Simulation summary

| compound | space group | system | functional | remark | result | measured |
|---|---|---|---|---|---|---|
| ordered Mg₂Sn₀.₅Si₀.₅O₄ | C2/m | neutral Sn-on-Mg antisite defect (Sn_Mg) (4-fold site), relative to the pure elements, supercell of 28 atoms | r2SCAN meta-GGA | - | E_form 4.80 eV | - |
| AuBa₂Ga₄Pt₃ | P-4m2 | neutral missing Pt atom (V_Pt) (5-fold site), relative to the pure elements, supercell of 30 atoms | rMS-RPBEl | doubtful: it includes the strain energy of another functional's geometry | E_form 1.75 eV | - |
| Te₄Zr₅ | I4/m | - | TASK | - | electronic density of states near the Fermi level (within about 0.2 eV) 0.547 states/eV per atom | - |
| Nb₅V | C2/m | (010) slab, 6.8 Å thick film | HSE06 hybrid DFT | - | work function 4.74 eV | - |
| LaRhGa | P63/mmc | neutral Rh vacancy, 24-atom cell, from the pure elements | SevenNet-l3i5 (machine-learned potential) | - | E_form 1.25 eV | - |
| MoNi2 | P6/mmm | - | DFT (PBEsol) | - | lowest zone-center optical phonon frequency (negative if imaginary) 105.1 cm^-1 | - |
| AuCu₉Pt₂ | P4/mmm | neutral missing Cu atom (V_Cu) (site 2 of 4), relative to the pure elements, supercell of 48 atoms | r²SCAN+SOC | doubtful: it includes the strain energy of another functional's geometry | E_form 1.40 eV | - |
| Al₂C₂V₃W | P3m1 | (11-20) slab, 5.8 Å thick film | DFT (PBEsol) | - | work function 4.01 eV | - |
| V7Co6 | - | (10-11) film, about 8 Å thick, with Ni for the outermost Co | DFT (PBEsol) | doubtful: the cells may differ in a second way, such as a distortion that only some of them made, so their differences needn't come from the stated change | average nearest-neighbor distance 2.342 Å; distance between the outermost atomic planes 7.341 Å; distance from a substituted site to the nearest host atom in the film 2.375 Å | - |
| PdPt₅Zn₄ | P4/mmm | (101) slab, 11.1 Å thick film | HISS | - | work function 4.47 eV | - |
| HgK₂Te₂ | C2/m | - | DFT (PBEsol) | without LO-TO splitting | maximum zone-center phonon frequency (no LO-TO splitting) 206 cm^-1 | - |
| Ca2Zn3Ga4Al | P-4m2 | neutral Ca vacancy, 40-atom cell, from the pure elements | DFT-LDA | doubtful: it includes the strain energy of another functional's geometry | E_form 3.10 eV | - |
| AuCu₄MgZn₃ | Fmm2 | - | DFT (PBEsol) | - | volume 13.4 Å³/atom | - |
| Ti2CO | P4/mmm | - | LAK | - | volume 10.2 Å³/atom | - |
| BiGaHf₂Ni₂ | Fdd2 | - | HSE06 hybrid DFT | - | computed largest E_g near the Fermi energy 0.457 eV; computed energy gap between occupied and unoccupied states 0.457 eV | - |
| ordered Mg₃Ga₀.₅Al₀.₅ | P4/mmm | Ge at the Al position (Ge_Al), 1/4 substitution | r2SCAN meta-GGA | - | ΔE_sub -0.41 eV | - |
| BaLa5Sb6 | C2/m | Hf substituting for La (site 3 of 3), 1 in 15 | SG4 | - | electronic density of states near the Fermi level (within about 0.4 eV) 0.430 states/eV per atom | - |
| AlAs₅B₂Ga₂ | Cm | Ge at the B position (Ge_B) (site 1 of 2), 1/12 substitution | HSE06 hybrid DFT | doubtful | computed largest E_g near the Fermi energy 0.867 eV | - |
| wurtz-kesterite CoLi₂S₄Sn | - | neutral missing S atom (V_S) (site 1 of 4), 32 atoms/cell | r²SCAN0 | - | computed largest E_g near the Fermi energy 3.565 eV; computed energy gap between occupied and unoccupied states 3.565 eV; cell spin magnetic moment 12 μ_B; largest local magnetic moment (spin contribution) 2.654 μ_B | undoped CoLi2S4Sn (monoclinic, Pc): band gap 2.42 eV |
| AuPt₂Te₃ | P-3m1 | (0001) slab, 5.1 Å thick film | SOGGA | doubtful: it includes the strain energy of another functional's geometry | specific surface energy 0.38 J m-2 | - |
| Mo₃S₆Se₂V | P3m1 | neutral O interstitial defect (Oᵢ), 36 atoms/cell | DFT-LDA | doubtful: the cells may differ in a second way, such as a distortion that only some of them made, so their differences needn't come from the stated change | electronic density of states near the Fermi level (within about 0.4 eV) 0.225 states/eV per atom; spin polarization around the Fermi energy -10.42 %; cell spin magnetic moment 1.583 μ_B; largest local magnetic moment (spin contribution) 0.506 μ_B | - |
| VTe5 | Cmcm | - | rVV10 | - | E_form -0.06 eV atom⁻¹ | - |
| MoNi₅Pt₆ | Immm | - | PET-OMat-S (machine-learned potential) | - | lowest zone-center optical phonon frequency (negative if imaginary) 79.51 cm^-1 | - |
| N₃Sc₂Zr | - | film with its surfaces parallel to the (001) planes, t_film ≈ 10 Å, surface ∥ parent {110}_cubic | r2SCAN meta-GGA | - | electronic density of states near the Fermi level (within about 0.2 eV) 0.311 states/eV per atom | - |
| Pt2Te | P63/mmc | (0001) surface, 17.4 Å film | r²SCAN+SOC | - | work function 4.91 eV | - |
| ordered PbSnS₁.₅Te₀.₅ | P-1 | - | SCAN | - | computed energy gap between occupied and unoccupied states 0.166 eV | - |
| Mg5Cu | - | (10-10) film, about 9 Å thick ({11-20} on the underlying hexagonal axes), with In for the outermost Mg | PBEsol+D3(BJ) | - | electronic density of states near the Fermi level (within about 0.2 eV) 0.431 states/eV per atom | - |
| AgCuMg₄ | I422 | (100) slab, 6.5 Å thick film | r²SCAN+rVV10 | - | work function 3.36 eV | - |
| L12 Fe₃Pt | Pm-3m | Ti at the Pt position (Ti_Pt), 1/8 substitution | r2SCAN meta-GGA | doubtful | ΔE_sub 1.09 eV | - |
| Al3Ga3As2Sb4 | C222 | - | HSE12s | - | volume 21.6 Å³/atom | - |
| Ca3Zn2Si4 | C2/m | (010) surface, 4.1 Å film | HSE12s | - | computed bandgap 0.00 eV | - |
| ScZn₂ | P6₃/mmc | Cd at the Zn position (Cd_Zn) (6-fold site), 1/24 substitution | r2SCAN meta-GGA | - | cell length a 5.238 Å; length of lattice vector c 8.451 Å; average distance from the dopant site to its 6 nearest neighbors 2.689 Å; lattice volume change on a per-atom basis 1.278 % | - |